Calculated properties

## anatase TiO2 in I41/amd, Mn on Ti's site, charge -1, spin 2, about D2d symmetry, nucleus: Ti with 6 O at 1.92 to 2.02 Å, 3.02 Å from the atom with the most spin, mean of 4 alike
DFT-HSE06 results
remark: not checked against measurements
CQ(⁴⁷Ti): -3.35 MHz
electric field gradient asymmetry parameter: 0.82

## a-InZnO (In:Zn = 2:1), Zn atom (bonded to 4 O; 3.91 Å from the defect) at an O vacancy holding one H (charge +1; as H on metal; the missing O was bonded to 3 In; nearest metals In at 2.0 Å, In at 2.3 Å, In at 3.4 Å, In at 3.6 Å and In at 3.8 Å)
HSE06 on r²SCAN geometries results
remark: such values missed their lab check; a learned potential made the glass
nuclear quadrupole coupling constant C_Q of ⁶⁷Zn: 23.5 MHz

## a free-standing (0001) film of 10 cation layers cut from wurtzite (P63mc) ZnO, 2×2 cell, with 2 × (OH⁻ added on the positive face and H⁺ added on the negative face) per 36 Å² cell
one-shot HSE06 on r²SCAN+rVV10 orbitals and geometries results
remark: not checked against measurements; sensitive to the arrangement of H; the k-mesh can miss a band edge
ionization energy at the positive polar face: 5.31 eV
VBM depth below the vacuum level of the negative polar face: 5.38 eV
electron affinity of the positive polar surface: 3.07 eV
EA (negative polar face): 3.13 eV
theoretical band-gap energy (counting any surface states): 2.2 eV

## clean Mo(110), band of the rock of CH3 bonded to In and Mo (mixed with the Mo-C stretch of CH3 bonded to In and Mo; the lower in wavenumber of 2 such; one mode per cell) at the reacting site after the step InMe3 → InMe2* + Me*, simulation cell of 1.1 nm²
r²SCAN+rVV10 results
remark: not checked against measurements; the product may have lower forms
IIR per cell (E ⊥ surface): 0.2 km/mol

## a-InGaZnO4 obtained at a quenching rate of 3 K ps⁻¹, O atom (bonded to 1 In and 2 Ga; 2.70 Å from the defect) at interstitial H (charge -1; as H on metal; nearest metals In at 1.8 Å, Zn at 2.5 Å, Ga at 2.9 Å, In at 3.1 Å and Ga at 3.1 Å)
HSE06 on r²SCAN geometries results
remark: such values missed their lab check; a learned potential made the glass; usually not the lowest form at this charge; includes a lasting rearrangement of the glass
electric quadrupole coupling constant C_Q of the O-17 nucleus: 5.21 MHz

## ZrSi2 in Cmcm, K migration by the vacancy mechanism, on Si's site, paired with a vacancy of Si, axes c < a < b
PBEsol on r²SCAN geometries results
remark: not checked against measurements
impurity–vacancy binding energy (positive if attractive): 1.06 eV

## As in place of one Ni atom 3.4 Å below the ferromagnetic Ni(100) surface
RPBE on rescaled rev-vdW-DF2 geometries results
remark: the same calculation in rev-vdW-DF2 missed its lab check on pure metals
reaction energy for substituting As for Ni, consuming AsH3(g) and releasing 3/2 H2(g) and ferromagnetic Ni(s): -0.78 eV
segregation energy ΔE_seg referenced to a like site 5.2 Å beneath the surface (negative values favour this site): 0.02 eV

## gaseous GaMeCl, name: chloro(methyl)gallium
binary-encounter-Bethe (BEB) theory on G0W0 levels//ωB97X-D3(BJ) results
remark: not checked against measurements
Maxwellian-averaged ionization rate coefficient at an electron temperature of 2 eV: 3.8e-16 m³/s
Maxwellian-averaged ionization rate coefficient at an electron temperature of 3 eV: 2.7e-15 m³/s
Maxwellian-averaged ionization rate coefficient at an electron temperature of 5 eV: 1.6e-14 m³/s
Maxwellian-averaged ionization rate coefficient at an electron temperature of 10 eV: 7.7e-14 m³/s

## amorphous Ga-Zn oxide (Ga:Zn = 2:1), O atom (bonded to 2 Ga and 1 Zn; 3.20 Å from the defect) at interstitial H (charge +1; as a hydroxyl; nearest metals Zn at 2.4 Å, Ga at 2.5 Å, Ga at 2.8 Å, Ga at 2.8 Å and Ga at 2.9 Å)
DFT-r2SCAN results
remark: such values missed their lab check; a learned potential made the glass; includes a lasting rearrangement of the glass
electric quadrupole coupling constant C_Q of the O-17 nucleus: 5.49 MHz
quadrupolar asymmetry parameter ηQ: 0.48

## gaseous AsCl2(SMe), name: dichloro(methanethiolato)arsine
G0W0@ωB97X-D3(BJ)//ωB97X-D3(BJ) results
binding energy of the occupied level numbered 7 from the HOMO, degenerate sets counted once: 15.5 eV
binding energy of the occupied level numbered 8 from the HOMO, degenerate sets counted once: 18.7 eV

## amorphous Ga-Zn oxide (Ga:Zn = 1:5), Zn atom (bonded to 5 O; to 4 O without the defect; 3.73 Å from the defect) at an O vacancy holding two H (charge 0; as two H on metals; the missing O was bonded to 1 Ga and 3 Zn; nearest metals Ga at 1.6 Å, Zn at 2.1 Å, Zn at 2.2 Å, Zn at 3.0 Å and Zn at 3.5 Å)
DFT-r2SCAN results
remark: not checked against measurements; a learned potential made the glass; includes a lasting rearrangement of the glass; with the core hole its sign may differ
initial-state zinc 1s core-electron binding energy minus its mean value in the film without defects: -0.27 eV
Zn 1s BE shift (initial state only, same atom, defective minus pristine): -0.31 eV

## aqueous-phase [Y(C6H4O7)(H2O)5]−, dodecahedral, singlet, ligand bound by 1 alcohol O and 2 carboxyl O; ligand, in any protonation state: citrate
ωB97M-V/SMD//B3LYP-D4 with no outer waters results
Y IAO atomic charge: 1.36 e
q_IAO(cit): -3.05 e
average IAO charge per water ligand: 0.14 e
IAO charge on the most positive H: 0.430 e

## wurtzite GaN, gallium-cadmium pair (Ga(i)–Cd(Ga)), charge +1, spin 1/2, about Cs symmetry, nucleus: Ga with 3 N at 1.93 to 2.02 Å, 1 Cd at 2.43 Å and 5 Ga at 2.46 to 2.60 Å, part of the defect and with the most spin
r²SCAN on HSE06 geometries results
remark: this charge is never the stable one
⁶⁹Ga quadrupolar coupling constant CQ: -20.5 MHz
∫(ρ↑ − ρ↓) dV over the atom's Voronoi cell: 0.313 electrons

## 4H-SiC in P63mc, Ta on Si's site, 4H polytype, charge 0, spin 1/2, on the quasi-cubic site of Si, about C1 symmetry, nucleus: C with 3 Si at 1.87 to 1.88 Å and 1 Ta at 2.12 Å, 2.12 Å from the atom with the most spin
DFT-HSE06 results
remark: not fully relaxed
¹³C isotropic hyperfine parameter a_iso: -15.9 MHz
¹³C anisotropic hyperfine parameter b (A∥ = a + 2b): 1.30 MHz
∫(ρ↑ − ρ↓) dV over the atom's Voronoi cell: 0.034 electrons
integrated s spin density inside the atomic PAW sphere: -0.002 electrons
p contribution to the site's PAW-sphere spin magnetisation: -0.007 electrons

## iridium interstitial in amorphous Y2Si2O7, net charge -1, Fermi energy at midgap, cell average over ground-state sites
HSE06 on r²SCAN geometries results
remark: not checked against measurements; a learned potential made the glass; the glass settled further in some cells
incorporation energy relative to an isolated Ir atom: -1.65 eV

## diamond (C), ruthenium on a lattice site (Ru(C)), charge +1, spin 1/2, about D2d symmetry, nucleus: Ru with 12 C at 1.82 to 2.58 Å, part of the defect and with the most spin
DFT-HSE06 results
∫(ρ↑ − ρ↓) dV over the atom's Voronoi cell: 0.789 electrons
integrated s spin density inside the atomic PAW sphere: 0.007 electrons
p contribution to the site's PAW-sphere spin magnetisation: -0.003 electrons
d-orbital spin population in the atom's PAW sphere: 0.770 electrons
f-orbital spin population in the atom's PAW sphere: -0.001 electrons

## TiN in Fm-3m, randomly placed W atoms on Ti sites, 12.0 per 100 lattice sites, or 24% of the Ti sites
DFT-PBEsol results
r.m.s. atomic displacement √⟨u²⟩ relative to the lattice sites: 0.09 Å
maximum principal strain of any cell against the equal-volume ideal crystal, uncertainty up to 2 percentage points: 0.3 %

## BAs in No. 216, interstitial copper at a coherent (111) twin boundary, twinned by rotation, not reflection, net charge +1
r²SCAN (VASP) results
Bader charge of Cu at the lowest-energy site in the fault: 0.4 e
minimum Cu–B separation for the most stable site within the fault: 2.124 Å
QTAIM charge of Cu at a site remote from the fault: 0.4 e
smallest copper–boron separation well away from the fault: 2.134 Å

## the third transition state in the aqueous cleavage of the Si-O bond of Si(OH)F2-OSiH3 (a cluster model of SiO2) by H3PO4, 4 further explicit waters, etchant at 1 mol/L, associative path; at this point: Si-O breaks
B3LYP-D4/C-PCM results
distance between the central Si and the leaving O: 2.282 Å
magnitude of the unstable-mode frequency: 133 cm^-1

## In-Ga-Zn oxide (amorphous, 3:1:1 metal atomic ratio), O atom (bonded to 4 In; 2.86 Å from the defect) at interstitial H (charge +1; as a hydroxyl; nearest metals In at 2.3 Å, In at 2.6 Å, In at 2.7 Å, In at 2.9 Å and In at 3.3 Å)
LAK on r²SCAN geometries results
remark: such values missed their lab check; a learned potential made the glass; includes a lasting rearrangement of the glass; the sign means little, as η is near 1
electric quadrupole coupling constant C_Q of the O-17 nucleus: 2.01 MHz

## monoclinic P21/c HfO2 co-doped with Al (9.38%) and V (9.38%) on the cation sublattice, σ = 0, single SQS configuration, Hf26Al3V3O64
DFT-PBEsol results
remark: not checked against measurements
⟨ε∞⟩: 5.21

## hydroxylated α-cristobalite SiO2(101) (single silanols, 4.9 OH/nm²), reaction O-SiH2(NHtBu)* + HCOOH → O-SiH2(O2CH)* + tBuNH2 (co-reactant's ligand exchange; following O-H* + SiH2(NHtBu)2 → O-SiH2(NHtBu)* + tBuNH2; the grafted Si is bonded to one O of the surface), simulation cell of area 1.63 nm²
HSE06-D3(BJ)//r²SCAN+rVV10 with a CCSD(T) cluster correction results
remark: not checked against measurements; the by-product is still bonded
energy of the adsorbed products relative to the separated reactants, prior to desorption: -0.35 eV
E_des of the gas-phase product: 0.31 eV

## inward diffusion of N at the ferromagnetic Co(0001) surface, the most weakly bound atom of an adsorbed layer of 10.5 N atoms/nm² (5 per cell), with the others left on the surface, from its most stable site on the surface to that up to 2.15 Å deep
BEEF-vdW + harmonic transition-state theory on rescaled rev-vdW-DF2 geometries and vibrations results
remark: not checked against measurements; a lower route may have been missed
rate constant at 200 °C expressed as log₁₀(k/s⁻¹): 3.9
rate constant at 300 °C expressed as log₁₀(k/s⁻¹): 5.4
rate constant at 400 °C expressed as log₁₀(k/s⁻¹): 6.6

## gas-phase protolysis Pt(CH3)2(cod) + (CH3)2NNH2 → Pt(CH3N(CH3)NH)(CH3)(cod) + CH4, cod: 1,5-cyclooctadiene
transition-state theory with Eckart tunneling on ωB97M-V//ωB97X-D3(BJ) results
remark: this method missed its lab check on rates
decadic logarithm of the fraction of reactive collisions in the infinite-pressure limit at 100 °C: -25.5
decadic logarithm of the fraction of reactive collisions in the infinite-pressure limit at 200 °C: -21.8
decadic logarithm of the fraction of reactive collisions in the infinite-pressure limit at 300 °C: -19.3
decadic logarithm of the fraction of reactive collisions in the infinite-pressure limit at 400 °C: -17.4